Crystal & System & Theory & Remark & Result \\
\hline
reaction HF* → F* + H* on Al/Cu-terminated θ-CuAl2(101) & - & r2SCAN+rVV10//rev-vdW-DF2 & the same calculation in rev-vdW-DF2 missed its lab check & activation barrier from the adsorbed reactant 0.03 eV; energy of the transition state relative to the gas-phase reactant -0.24 eV \\
dissociation of adsorbed IrO2 into adsorbed IrO and O on Ir(100) & - & rev-vdW-DF2 & this method missed its lab check & activation barrier from the adsorbed reactant 0.38 eV \\
the reaction Hf(NH2)CpCl2* → Hf(NH2)Cl2* + (Cp)* on Hf/N-terminated HfN(100) & - & rev-vdW-DF2 & this method missed its lab check; close to its periodic image, so may depend on the cell's size & activation barrier from the adsorbed reactant 0.87 eV \\
SiHCl3* → SiCl3* + H* on Co/Si-terminated CoSi(100) with 2.6 acac per nm² & 1.56 nm² cell, acac: acetylacetonate & optB88-vdW//rev-vdW-DF2 & the same calculation in rev-vdW-DF2 missed its lab check on clean surfaces' barriers; a lower path may have been missed; DFT didn't follow the whole path & activation barrier from the adsorbed reactant 0.94 eV; energy of the transition state relative to the gas-phase reactant 0.25 eV \\
isomerization of the cyclic adsorbate cyclo[CCHCHCHCCHCHCH]* to ring-opened CHCHCCHCHCHCCH* on Rh(100) & - & RPBE//rev-vdW-DF2 & - & activation barrier from the adsorbed reactant 0.77 eV \\
the reaction AlCl2I* → AlCl2* + I* on Al/Cu-terminated η2-CuAl(001) (axes b < c < a) & - & optB88-vdW//rev-vdW-DF2 & the same calculation in rev-vdW-DF2 missed its lab check & activation barrier from the adsorbed reactant 0.36 eV; energy of the transition state relative to the gas-phase reactant -2.03 eV \\
dissociation step *SiCl3CH3 → *CH3 + *SiCl3 on the (0001) facet of Co & - & RPBE//rev-vdW-DF2 & the path may rise further; only an estimate, as no saddle converged; further bonds break past the saddle; the reactant is unbound in this method, so this means little & activation barrier from the adsorbed reactant 1.79 eV \\
reaction Ru(hfac)2(CO)2* → Ru(hfac)2(CO)* + CO* on Ru(0001) precovered with 13.2 Al per nm² & 1.59 nm² cell, hfac: hexafluoroacetylacetonate & r2SCAN+rVV10//rev-vdW-DF2 & the same calculation in rev-vdW-DF2 missed its lab check on clean surfaces' barriers; the surface itself rearranges; an adsorbed state may be short-lived; the search may have missed a lower arrangement of the layer & activation barrier from the adsorbed reactant 0.13 eV \\